Calculated properties

| formula | space group | case | functional | result | experimental value |
|---|---|---|---|---|---|
| Cs2CuHg2O4 | P-1 | - | r²SCAN+rVV10 | mass per unit volume 6.39 g cm⁻³; ΔE vs. competing phases 41 meV atom⁻¹; cohesive energy 2.98 eV atom⁻¹ | - |
| CsMnHO | Ima2, no. 46 | - | DFT-r2SCAN | mass per unit volume 4.50 g cm⁻³; ΔE vs. competing phases 18 meV atom⁻¹; cohesive energy 3.34 eV atom⁻¹ | - |
| Ni2Mn2FeF10 | P42/mnm | - | r²SCAN+U | mass per unit volume 4.30 g cm⁻³; ΔE vs. competing phases 3 meV atom⁻¹ | - |
| KMnAlO$_{4}$ | P2/m, no. 10 | - | r²SCAN+U | mass per unit volume 3.49 g cm⁻³ | - |
| Si$_{3}$H$_{3}$OBr$_{7}$·H$_{2}$O | P1, no. 1 | - | r²SCAN+D4 | mass per unit volume 2.71 g cm⁻³; ΔE vs. competing phases 132 meV atom⁻¹ | - |
| NaLiMgSi | F$\bar{4}$3m, no. 216 | - | DFT-r2SCAN | mass per unit volume 1.89 g cm⁻³; ΔE vs. competing phases 43 meV atom⁻¹; cohesive energy 2.40 eV atom⁻¹ | - |
| Ba$_{2}$Hg | I4/mmm, no. 139 | - | r²SCAN+rVV10 | mass per unit volume 5.94 g cm⁻³; ΔE vs. competing phases -35 meV atom⁻¹; cohesive energy 2.17 eV atom⁻¹; total DOS at the Fermi energy 1.00 per eV per atom | - |
| Si2ON2 | Imm2 | - | r²SCAN+rVV10 | mass per unit volume 2.82 g cm⁻³ | Si2ON2 (orthorhombic, Cmc21): density 2.81 g/cm³ (theoretical density) |
| Ra$_{2}$VWO$_{6}$ | Fm$\bar{3}$m, no. 225 | - | r²SCAN+U | mass per unit volume 9.29 g cm⁻³; ΔE vs. competing phases 30 meV atom⁻¹ | - |
| La$_{2}$O$_{2}$Te | P$\bar{3}$m1, no. 164 | - | r²SCAN+rVV10 | mass per unit volume 6.49 g cm⁻³; cohesive energy 6.56 eV atom⁻¹ | - |
| LiYSe$_{2}$ | R$\bar{3}$m, no. 166 | - | DFT-r2SCAN | mass per unit volume 4.54 g cm⁻³; ΔE vs. competing phases -48 meV atom⁻¹; cohesive energy 4.65 eV atom⁻¹ | - |
| Rb$_{2}$PbMgCl$_{6}$ | Fm$\bar{3}$m, no. 225 | - | r²SCAN+rVV10 | mass per unit volume 3.47 g cm⁻³; ΔE vs. competing phases 45 meV atom⁻¹; cohesive energy 3.46 eV atom⁻¹ | - |
| CrRuAs | P-62m | - | DFT-PBE | mass per unit volume 8.56 g cm⁻³; ΔE vs. competing phases 82 meV atom⁻¹; cohesive energy 4.72 eV atom⁻¹; total DOS at the Fermi energy 0.64 per eV per atom | - |
| Zn$_{2}$Ni$_{3}$SbO$_{8}$ | R$\bar{3}$m, no. 166 | - | DFT-r2SCAN | mass per unit volume 6.20 g cm⁻³; ΔE vs. competing phases -32 meV atom⁻¹; cohesive energy 4.45 eV atom⁻¹; total DOS at the Fermi energy 0.20 per eV per atom | - |
| K2NiBrCl4 | P4/mmm | - | r²SCAN+U+rVV10 | mass per unit volume 2.66 g cm⁻³; ΔE vs. competing phases 154 meV atom⁻¹ | - |
| Rb$_{3}$PtH$_{5}$ | P4/mbm, no. 127 | - | DFT-r2SCAN | mass per unit volume 4.26 g cm⁻³; ΔE vs. competing phases 4 meV atom⁻¹; cohesive energy 2.60 eV atom⁻¹ | - |
| KCuCrS3 | Cmcm | - | DFT-r2SCAN | mass per unit volume 3.48 g cm⁻³; ΔE vs. competing phases 48 meV atom⁻¹; cohesive energy 3.75 eV atom⁻¹; total DOS at the Fermi energy 0.55 per eV per atom | - |
| Sr$_{6}$Sn$_{2}$NH | Fm$\bar{3}$m, no. 225 | - | DFT-PBE | mass per unit volume 4.43 g cm⁻³; ΔE vs. competing phases -53 meV atom⁻¹; cohesive energy 3.03 eV atom⁻¹ | - |
| Co$_{2}$O$_{2}$(SO$_{4}$)·3H$_{2}$O | P1, no. 1 | NM calculation | r²SCAN+rVV10 | mass per unit volume 3.02 g cm⁻³; cohesive energy 4.14 eV atom⁻¹ | - |
| CoIr$_{2}$Zn | P$\bar{6}$m2, no. 187 | - | DFT-PBEsol | mass per unit volume 16.08 g cm⁻³; total DOS at the Fermi energy 0.58 per eV per atom | - |
| LiCoGa$_{2}$ | Fm$\bar{3}$m, no. 225 | - | DFT-r2SCAN | mass per unit volume 6.96 g cm⁻³; cohesive energy 3.22 eV atom⁻¹; total DOS at the Fermi energy 0.492 per eV per atom | - |
| Sr$_{2}$PI | R$\bar{3}$m, no. 166 | - | DFT-r2SCAN | mass per unit volume 3.97 g cm⁻³; ΔE vs. competing phases -78 meV atom⁻¹; cohesive energy 3.74 eV atom⁻¹ | - |
| NaCaBi | P4/nmm, no. 129 | - | DFT-PBE | mass per unit volume 4.09 g cm⁻³; cohesive energy 2.43 eV atom⁻¹ | - |
| Sr$_{2}$FeO$_{4}$ | I4/mmm, no. 139 | - | r²SCAN+rVV10 | mass per unit volume 5.43 g cm⁻³; ΔE vs. competing phases -21 meV atom⁻¹; cohesive energy 5.48 eV atom⁻¹; total DOS at the Fermi energy 0.11 per eV per atom | - |
| Sr$_{2}$PaCmO$_{6}$ | P2$_{1}$/c, no. 14 | - | DFT-r2SCAN | mass per unit volume 7.72 g cm⁻³; ΔE vs. competing phases -12 meV atom⁻¹; cohesive energy 6.62 eV atom⁻¹ | - |
| PtBr2 | Pnnm | - | r²SCAN+rVV10 | mass per unit volume 7.47 g cm⁻³; ΔE vs. competing phases 61 meV atom⁻¹; cohesive energy 3.26 eV atom⁻¹ | PtBr2 (phase not stated): density 6.65 g/cm³ (298 K), cohesive energy 2.96 eV per atom (heats of formation) |
| SrRh$_{4}$SbAs$_{2}$ | P4/mmm, no. 123 | NM calculation | DFT-r2SCAN | mass per unit volume 8.36 g cm⁻³; cohesive energy 4.70 eV atom⁻¹; total DOS at the Fermi energy 0.35 per eV per atom | - |
| W$_{2}$MnRuP$_{4}$ | Pc, no. 7 | - | DFT-r2SCAN | mass per unit volume 9.45 g cm⁻³; ΔE vs. competing phases 81 meV atom⁻¹; cohesive energy 5.34 eV atom⁻¹; total DOS at the Fermi energy 0.34 per eV per atom | - |
| CsBaBe$_{4}$As$_{4}$ | P4/mmm, no. 123 | - | DFT-PBE | mass per unit volume 4.78 g cm⁻³; ΔE vs. competing phases -2 meV atom⁻¹; cohesive energy 3.40 eV atom⁻¹; total DOS at the Fermi energy 0.23 per eV per atom | - |
| KAlF$_{4}$ | P4/mbm, no. 127 | - | r²SCAN+rVV10 | mass per unit volume 3.09 g cm⁻³; ΔE vs. competing phases -17 meV atom⁻¹; cohesive energy 5.06 eV atom⁻¹ | - |
| CrCl$_{2}$·2H$_{2}$O | C2/m, no. 12 | - | r²SCAN+rVV10 | mass per unit volume 2.36 g cm⁻³; ΔE vs. competing phases 34 meV atom⁻¹; cohesive energy 3.60 eV atom⁻¹ | - |
| AgAlSiS$_{4}$ | I$\bar{4}$, no. 82 | - | DFT-PBE | mass per unit volume 3.15 g cm⁻³; ΔE vs. competing phases 25 meV atom⁻¹; cohesive energy 3.96 eV atom⁻¹ | - |